Simulation summary

r2SCAN meta-GGA predicts that BaPd2InSn in P4/nmm has a plasma frequency ωp of 4.23 eV, an rms Fermi velocity ⟨v_F²⟩^(1/2) of 5.16 ×10⁵ m/s, a ρλ of 15.2 ×10⁻¹⁶ Ω m², a ħω_p,min of 3.44 eV, a Drude plasma energy (maximum over directions) of 4.57 eV and a resistivity–mean free path product along the best axis of 12.4 ×10⁻¹⁶ Ω m².
r2SCAN meta-GGA gives CaScMg2 in No. 123 a plasma frequency ωp of 4.35 eV, an rms Fermi velocity ⟨v_F²⟩^(1/2) of 5.23 ×10⁵ m/s, a ρλ of 14.1 ×10⁻¹⁶ Ω m², a ħω_p,min of 3.76 eV, a Drude plasma energy (maximum over directions) of 4.61 eV and a resistivity–mean free path product along the best axis of 12.7 ×10⁻¹⁶ Ω m².
r2SCAN meta-GGA gives CaLa3Pd12 in No. 123 a plasma frequency ωp of 4.01 eV, an rms Fermi velocity ⟨v_F²⟩^(1/2) of 6.51 ×10⁵ m/s, a ρλ of 20.8 ×10⁻¹⁶ Ω m², a ħω_p,min of 3.94 eV, a Drude plasma energy (maximum over directions) of 4.04 eV and a resistivity–mean free path product along the best axis of 18.9 ×10⁻¹⁶ Ω m².
r2SCAN meta-GGA predicts that Rh2GeAs in No. 26 has a plasma frequency ωp of 3.63 eV, an rms Fermi velocity ⟨v_F²⟩^(1/2) of 6.91 ×10⁵ m/s, a ρλ of 26.1 ×10⁻¹⁶ Ω m², a ħω_p,min of 2.73 eV, a Drude plasma energy (maximum over directions) of 4.74 eV and a resistivity–mean free path product along the best axis of 15.3 ×10⁻¹⁶ Ω m².
r2SCAN meta-GGA predicts that NbRuSi in No. 62 has a plasma frequency ωp of 3.16 eV, an rms Fermi velocity ⟨v_F²⟩^(1/2) of 2.83 ×10⁵ m/s, a ρλ of 15.3 ×10⁻¹⁶ Ω m², a ħω_p,min of 2.42 eV, a Drude plasma energy (maximum over directions) of 3.81 eV and a resistivity–mean free path product along the best axis of 11.7 ×10⁻¹⁶ Ω m².
r2SCAN meta-GGA gives FeGeP6 in No. 12 a plasma frequency ωp of 1.08 eV, an rms Fermi velocity ⟨v_F²⟩^(1/2) of 2.92 ×10⁵ m/s, a ρλ of 134 ×10⁻¹⁶ Ω m², a ħω_p,min of 0.81 eV, a Drude plasma energy (maximum over directions) of 1.39 eV and a resistivity–mean free path product along the best axis of 88.8 ×10⁻¹⁶ Ω m².
r2SCAN meta-GGA gives YMgGa2 in P4/mmm a plasma frequency ωp of 5.44 eV, an rms Fermi velocity ⟨v_F²⟩^(1/2) of 9.04 ×10⁵ m/s, a ρλ of 15.7 ×10⁻¹⁶ Ω m², a ħω_p,min of 5.37 eV, a Drude plasma energy (maximum over directions) of 5.59 eV and a resistivity–mean free path product along the best axis of 14.2 ×10⁻¹⁶ Ω m².
r2SCAN meta-GGA predicts that Sr6Zn2Bi in Immm has a plasma frequency ωp of 1.80 eV, an rms Fermi velocity ⟨v_F²⟩^(1/2) of 2.86 ×10⁵ m/s, a ρλ of 49.9 ×10⁻¹⁶ Ω m², a ħω_p,min of 1.51 eV, a Drude plasma energy (maximum over directions) of 2.07 eV and a resistivity–mean free path product along the best axis of 40.1 ×10⁻¹⁶ Ω m².
r2SCAN meta-GGA gives Sc2TaN3 in No. 62 a plasma frequency ωp of 5.79 eV, an rms Fermi velocity ⟨v_F²⟩^(1/2) of 7.80 ×10⁵ m/s, a ρλ of 11.9 ×10⁻¹⁶ Ω m², a ħω_p,min of 4.45 eV, a Drude plasma energy (maximum over directions) of 6.75 eV and a resistivity–mean free path product along the best axis of 9.14 ×10⁻¹⁶ Ω m².
r2SCAN meta-GGA predicts that Mn2Pd5As in No. 55 has a plasma frequency ωp of 3.17 eV, an rms Fermi velocity ⟨v_F²⟩^(1/2) of 3.79 ×10⁵ m/s, a ρλ of 20.1 ×10⁻¹⁶ Ω m², a ħω_p,min of 2.69 eV, a Drude plasma energy (maximum over directions) of 3.52 eV and a resistivity–mean free path product along the best axis of 16.5 ×10⁻¹⁶ Ω m².
r2SCAN meta-GGA gives Sr6ZnIn3 in P21/m a plasma frequency ωp of 1.33 eV, an rms Fermi velocity ⟨v_F²⟩^(1/2) of 2.50 ×10⁵ m/s, a ρλ of 74.2 ×10⁻¹⁶ Ω m², a ħω_p,min of 1.01 eV, a Drude plasma energy (maximum over directions) of 1.65 eV and a resistivity–mean free path product along the best axis of 49.0 ×10⁻¹⁶ Ω m².
r2SCAN meta-GGA gives Co2Zn in I4/mmm a plasma frequency ωp of 7.01 eV, an rms Fermi velocity ⟨v_F²⟩^(1/2) of 5.31 ×10⁵ m/s, a ρλ of 7.63 ×10⁻¹⁶ Ω m², a ħω_p,min of 6.85 eV, a Drude plasma energy (maximum over directions) of 7.09 eV and a resistivity–mean free path product along the best axis of 6.69 ×10⁻¹⁶ Ω m².